crystal & space group & case & method & remark & result \\
\hline
indium gallium zinc oxide (InGaZnO$_4$) & P2/m, monoclinic & Nb-on-Ga substitution, Ga and Zn ordered in rows, charge +2, atom: Zn with 4 O at 1.93 to 2.05 Å, 3.3 Å from the defect & PBEsol ΔSCF on r2SCAN geometries & such values missed their lab check, which had only other elements & core-level Zn 2p binding-energy shift (relative to the perfect crystal) 0.84 eV \\
amorphous In-Ga-Zn oxide (In:Ga:Zn = 1:1:4) & - & Zn atom (with a share of the trapped electrons; neighbours O at 1.92, 1.98 and 2.05 Å; nearest metal In at 2.58 Å; 2.47 Å from the defect) at interstitial H (charge -1; as a hydroxyl; nearest metals Zn at 2.4 Å, Zn at 2.5 Å, Ga at 2.5 Å, Ga at 2.8 Å and In at 3.2 Å) & LAK ΔSCF on r2SCAN geometries & not checked against measurements; a learned potential made the glass; it may ionize in a larger cell; metals trap two of the electrons, and in HSE06 such forms are almost never as stable as charge +1; includes a lasting rearrangement of the glass; without the cell's charged background, about 0.2 eV higher per unit of positive charge & core-level Zn 2p binding-energy shift (relative to its element's mean in the defect-free film) -0.29 eV \\
wurtzite zinc monoxide & P6$_3$mc, hexagonal & Sc-on-Zn substitution, charge +1, atom: Zn with 4 O at 1.95 to 2.02 Å, 3.2 Å from the defect & PBEsol ΔSCF on r2SCAN geometries & such values missed their lab check, which had only other elements & core-level Zn 2p binding-energy shift (relative to the perfect crystal) 0.50 eV \\
amorphous In-Ga-Zn-O (In:Ga:Zn = 2:1:1) & - & Zn atom (neighbours O at 1.92 and 1.93 Å; H at 1.64 and 1.65 Å; nearest metal In at 2.85 Å; 1.54 Å from the defect) at an O vacancy holding two H (charge 0; as two H on metals; the missing O was bonded to 1 In, 1 Ga and 1 Zn; nearest metals Zn at 1.5 Å, Ga at 2.0 Å, In at 2.2 Å, Ga at 2.8 Å and Zn at 3.7 Å) & HSE06 ΔSCF on r2SCAN geometries & not checked against measurements; a learned potential made the glass & core-level Zn 2p binding-energy shift (relative to its element's mean in the defect-free film) 0.38 eV \\